{"compound": "Ga3AsS3", "space_group": "P2221", "method": "HSE", "calculated band gap Eg [eV]": 2.0}
{"compound": "Sn₃Cu₃Co₄Hf₄Sc₃Sb₄", "space_group": "Imm2, no. 44", "method": "r²SCAN", "G [GPa]": 78, "Young's modulus E [GPa]": 194}
{"compound": "In₂O₂F₄", "space_group": "C2/m, no. 12", "method": "r2SCAN+rVV10", "atomic volume [A^3/atom]": 13}
{"compound": "CoTaB", "space_group": "Pnma, no. 62", "system": "(112) surface plane", "method": "r²SCAN", "E_vac − EF [eV]": 4.6}
{"compound": "PdNi₇", "space_group": "Fm3̄m, no. 225", "method": "r²SCAN", "D_calc [g/cm^3]": 9.60, "energy above the lowest-energy combination of other phases [meV atom⁻¹]": 41, "energy of cohesion [eV/atom]": 4.55, "total density of states (TDOS) at EF [per eV per atom]": 1.27}
{"compound": "Os₄Ta₃Li", "space_group": "I4/mmm, no. 139", "system": "(001) surface plane", "method": "r²SCAN", "surface energy [J m⁻²]": 3.1}
{"compound": "CuSc₂As", "space_group": "Cmcm, no. 63", "method": "r²SCAN", "calculated band gap Eg [eV]": 0.0}
{"compound": "Th₂Y₈CaSrC₁₅", "space_group": "P2/m, no. 10", "method": "GGA-PBEsol", "D_calc [g/cm^3]": 5.59, "energy above the lowest-energy combination of other phases [meV atom⁻¹]": 61, "total density of states (TDOS) at EF [per eV per atom]": 0.39}
{"compound": "NbTaBa₂O₅N", "space_group": "P4/nmm, no. 129", "method": "r²SCAN", "bulk modulus K [GPa]": 186}
{"compound": "Mo₇C₆", "space_group": "Imm2, no. 44", "method": "GGA-PBEsol", "G [GPa]": 215, "Young's modulus E [GPa]": 535}
{"compound": "Hf₃Ca₂O₈", "space_group": "C2/m, no. 12", "method": "HSE", "heat of formation [eV/atom]": -3.5}
{"compound": "Mg₃CuYS₅", "space_group": "C2/m, no. 12", "method": "r²SCAN", "G [GPa]": 38, "Young's modulus E [GPa]": 98}
{"compound": "Tm₃DyO₆", "space_group": "R3, no. 146", "method": "r²SCAN", "r2SCAN-calculated ε_inf": 3.84}
{"compound": "Cu₃La₃Sb₄", "space_group": "I4̄3d, no. 220", "system": "(110) surface plane", "method": "r²SCAN", "E_vac − E_VBM [eV]": 4.5}
{"compound": "InNbO3", "space_group": "P4mm", "method": "r2SCAN+rVV10", "magnetic moment [μ_B/atom]": 0.0}
{"compound": "Hf3NiPt2", "space_group": "Cmcm", "system": "(311) surface, no spin", "method": "r²SCAN", "surface energy [J m⁻²]": 1.8}
{"compound": "GeTa₄Te₄", "space_group": "Ibam, no. 72", "system": "(010) surface plane", "method": "r2SCAN+rVV10", "surface energy [J m⁻²]": 0.1}
{"compound": "InOF", "space_group": "P6₃mc, no. 186", "observed": "InOF (Fddd): density 6.6 g/cm³", "method": "r2SCAN+rVV10", "D_calc [g/cm^3]": 6.88, "energy above the lowest-energy combination of other phases [meV atom⁻¹]": 116, "energy of cohesion [eV/atom]": 4.37}
{"compound": "CsGaTeSe", "space_group": "C2/c", "method": "r²SCAN", "heat of formation [eV/atom]": -1.1}
{"compound": "Ba2Cu3O6", "space_group": "P42212", "method": "HSE", "calculated smallest valence-to-conduction band separation at the same k-point [eV]": 1.94}
{"compound": "Al₃Be₂Mg₂Cu₂LiS₁₀", "space_group": "P2₁, no. 4", "method": "r²SCAN", "D_calc [g/cm^3]": 2.69, "energy above the lowest-energy combination of other phases [meV atom⁻¹]": 27, "energy of cohesion [eV/atom]": 4.27}
{"compound": "V2Mo2O11", "space_group": "C2", "method": "r2SCAN+rVV10", "atomic volume [A^3/atom]": 13}
{"compound": "BeZn₂SrO₄", "space_group": "P3₁21, no. 152", "method": "a learned potential, on a structure that the potential relaxed and DFT didn't", "equilibrium volume V0 from ML force field relaxation only (no DFT relaxation) [A^3/atom]": 11.39, "energy of formation ΔEf from a machine-learned interatomic potential at the geometry optimized with that potential rather than DFT [eV/atom]": -2.387, "machine-learned force field energy above the hull of competing phases (MLFF-optimised geometry, not optimised by DFT) [meV atom⁻¹]": 71}
{"compound": "Te3SO12", "space_group": "P-1", "method": "r²SCAN", "magnetic moment [μ_B/atom]": 0.0}